When gaseous ZrFCl2 (name: dichlorofluorozirconium) is calculated with PBE0-D3(BJ)//ωB97X-D3(BJ) (remark: not checked against measurements; a ground state's spin is unsure), the adiabatic electron affinity Eea is 1.12 eV and the E(neutral) − E(anion) at the anion's equilibrium geometry is 1.22 eV.

When gaseous Ni(iPr-amd) (name: (N,N'-diisopropylacetamidinato)nickel) is calculated with PBE0-D3(BJ)//ωB97X-D3(BJ) (remark: not checked against measurements; lacks the spin-orbit correction), the AEA with rearrangement upon electron attachment is 0.46 eV.

We ran CCSD(T)//ωB97X-D3(BJ) on gaseous SeF5 (name: selenium pentafluoride) and found that its adiabatic electron affinity Eea is 5.17 eV.

When gaseous TiCp(OMe)2 (name: (cyclopentadienyl)dimethoxotitanium) is calculated with ωB97M-V//ωB97X-D3(BJ) (remark: not checked against measurements; a ground state's spin is unsure; more diffuse functions might bind the anion more; the ion is at best metastable), the adiabatic electron affinity Eea is -0.03 eV and the E(neutral) − E(anion) at the anion's equilibrium geometry is 0.08 eV.